Sc6Ag5Zn (Cmmm)
functional: r2SCAN meta-GGA
abs. cross section per particle volume (small sphere in water, 400–700 nm): 26 μm²/μm³
abs. cross section per particle volume (small sphere in water, 700–1350 nm): 11 μm²/μm³

PrB6 (Pm-3m)
functional: r2SCAN meta-GGA
abs. cross section per particle volume (small sphere in water, 400–700 nm): 14 μm²/μm³
abs. cross section per particle volume (small sphere in water, 700–1350 nm): 24 μm²/μm³

YMg4S5 (No. 139)
functional: r2SCAN meta-GGA
abs. cross section per particle volume (small sphere in water, 400–700 nm): 4.4 μm²/μm³
abs. cross section per particle volume (small sphere in water, 700–1350 nm): 20 μm²/μm³

La3Ni2Si2N3 (No. 139)
functional: r2SCAN meta-GGA
abs. cross section per particle volume (small sphere in water, 400–700 nm): 12 μm²/μm³
abs. cross section per particle volume (small sphere in water, 700–1350 nm): 14 μm²/μm³

MgRh3 (No. 139)
functional: r2SCAN meta-GGA
abs. cross section per particle volume (small sphere in water, 400–700 nm): 9.6 μm²/μm³
abs. cross section per particle volume (small sphere in water, 700–1350 nm): 2.8 μm²/μm³

SrCu2P4 (No. 139)
functional: r2SCAN meta-GGA
abs. cross section per particle volume (small sphere in water, 400–700 nm): 11 μm²/μm³
abs. cross section per particle volume (small sphere in water, 700–1350 nm): 8.8 μm²/μm³

V4Mo3Pt (No. 123)
functional: r2SCAN meta-GGA
abs. cross section per particle volume (small sphere in water, 400–700 nm): 9.3 μm²/μm³
abs. cross section per particle volume (small sphere in water, 700–1350 nm): 2.9 μm²/μm³

Rb2K6Au2O (No. 162)
functional: r2SCAN meta-GGA
abs. cross section per particle volume (small sphere in water, 400–700 nm): 21 μm²/μm³
abs. cross section per particle volume (small sphere in water, 700–1350 nm): 35 μm²/μm³

FrGaGe (No. 187)
functional: r2SCAN meta-GGA
abs. cross section per particle volume (small sphere in water, 400–700 nm): 10 μm²/μm³
abs. cross section per particle volume (small sphere in water, 700–1350 nm): 6.6 μm²/μm³

Ca8PdSn2 (No. 12)
functional: r2SCAN meta-GGA
abs. cross section per particle volume (small sphere in water, 400–700 nm): 24 μm²/μm³
abs. cross section per particle volume (small sphere in water, 700–1350 nm): 7.2 μm²/μm³

La4ScAg5 (No. 123)
functional: r2SCAN meta-GGA
abs. cross section per particle volume (small sphere in water, 400–700 nm): 26 μm²/μm³
abs. cross section per particle volume (small sphere in water, 700–1350 nm): 7.2 μm²/μm³

Ti4AlC2Bi (No. 187)
functional: r2SCAN meta-GGA
abs. cross section per particle volume (small sphere in water, 400–700 nm): 15 μm²/μm³
abs. cross section per particle volume (small sphere in water, 700–1350 nm): 5.7 μm²/μm³

Y4C2BiS (No. 187)
functional: r2SCAN meta-GGA
abs. cross section per particle volume (small sphere in water, 400–700 nm): 21 μm²/μm³
abs. cross section per particle volume (small sphere in water, 700–1350 nm): 7.7 μm²/μm³

IrPd3Al4 (R3)
functional: r2SCAN meta-GGA
abs. cross section per particle volume (small sphere in water, 400–700 nm): 17 μm²/μm³
abs. cross section per particle volume (small sphere in water, 700–1350 nm): 6.0 μm²/μm³

Mg2AgAu4Al (R-3m)
functional: r2SCAN meta-GGA
abs. cross section per particle volume (small sphere in water, 400–700 nm): 10 μm²/μm³
abs. cross section per particle volume (small sphere in water, 700–1350 nm): 2.8 μm²/μm³

Y8Ge3BiTe4 (No. 166)
functional: r2SCAN+rVV10
abs. cross section per particle volume (small sphere in water, 400–700 nm): 14 μm²/μm³
abs. cross section per particle volume (small sphere in water, 700–1350 nm): 3.7 μm²/μm³

LaCoIn2Te (No. 123)
functional: r2SCAN+rVV10
abs. cross section per particle volume (small sphere in water, 400–700 nm): 7.7 μm²/μm³
abs. cross section per particle volume (small sphere in water, 700–1350 nm): 2.3 μm²/μm³

Hf4C3N (No. 166)
functional: r2SCAN meta-GGA
abs. cross section per particle volume (small sphere in water, 400–700 nm): 13 μm²/μm³
abs. cross section per particle volume (small sphere in water, 700–1350 nm): 13 μm²/μm³

CaPt3In2 (No. 191)
functional: r2SCAN meta-GGA
abs. cross section per particle volume (small sphere in water, 400–700 nm): 26 μm²/μm³
abs. cross section per particle volume (small sphere in water, 700–1350 nm): 4.0 μm²/μm³

Ca4Pt (No. 221)
functional: r2SCAN meta-GGA
abs. cross section per particle volume (small sphere in water, 400–700 nm): 56 μm²/μm³
abs. cross section per particle volume (small sphere in water, 700–1350 nm): 5.5 μm²/μm³

Ca3Ir2As4 (No. 12)
functional: r2SCAN meta-GGA
abs. cross section per particle volume (small sphere in water, 400–700 nm): 18 μm²/μm³
abs. cross section per particle volume (small sphere in water, 700–1350 nm): 6.5 μm²/μm³

Y2Pd3PtGe4 (No. 115)
functional: r2SCAN meta-GGA
abs. cross section per particle volume (small sphere in water, 400–700 nm): 24 μm²/μm³
abs. cross section per particle volume (small sphere in water, 700–1350 nm): 6.0 μm²/μm³

Ti2Pd4Pt (No. 12)
functional: r2SCAN meta-GGA
abs. cross section per particle volume (small sphere in water, 400–700 nm): 7.7 μm²/μm³
abs. cross section per particle volume (small sphere in water, 700–1350 nm): 3.7 μm²/μm³

Hf4SnC2Sb (P-6m2)
functional: r2SCAN meta-GGA
abs. cross section per particle volume (small sphere in water, 400–700 nm): 16 μm²/μm³
abs. cross section per particle volume (small sphere in water, 700–1350 nm): 5.8 μm²/μm³

Dy4Ni2InGe4 (No. 12)
functional: r2SCAN meta-GGA
abs. cross section per particle volume (small sphere in water, 400–700 nm): 13 μm²/μm³
abs. cross section per particle volume (small sphere in water, 700–1350 nm): 4.9 μm²/μm³

Ni2GaSi3 (No. 20)
functional: r2SCAN meta-GGA
abs. cross section per particle volume (small sphere in water, 400–700 nm): 9.9 μm²/μm³
abs. cross section per particle volume (small sphere in water, 700–1350 nm): 5.4 μm²/μm³

MgPt7As2 (No. 139)
functional: r2SCAN meta-GGA
abs. cross section per particle volume (small sphere in water, 400–700 nm): 14 μm²/μm³
abs. cross section per particle volume (small sphere in water, 700–1350 nm): 4.5 μm²/μm³

NbGeSb (P4/nmm)
functional: r2SCAN meta-GGA
abs. cross section per particle volume (small sphere in water, 400–700 nm): 5.6 μm²/μm³
abs. cross section per particle volume (small sphere in water, 700–1350 nm): 2.6 μm²/μm³

MgPd5Sb (No. 123)
functional: r2SCAN meta-GGA
abs. cross section per particle volume (small sphere in water, 400–700 nm): 17 μm²/μm³
abs. cross section per particle volume (small sphere in water, 700–1350 nm): 3.9 μm²/μm³

Ag3Zr3S8 (R-3m)
functional: r2SCAN meta-GGA
abs. cross section per particle volume (small sphere in water, 400–700 nm): 11 μm²/μm³
abs. cross section per particle volume (small sphere in water, 700–1350 nm): 3.5 μm²/μm³

Y4PdS3 (No. 65)
functional: r2SCAN meta-GGA
abs. cross section per particle volume (small sphere in water, 400–700 nm): 28 μm²/μm³
abs. cross section per particle volume (small sphere in water, 700–1350 nm): 11 μm²/μm³

Ba2Pt6CuSi (R-3m)
functional: r2SCAN meta-GGA
abs. cross section per particle volume (small sphere in water, 400–700 nm): 15 μm²/μm³
abs. cross section per particle volume (small sphere in water, 700–1350 nm): 4.2 μm²/μm³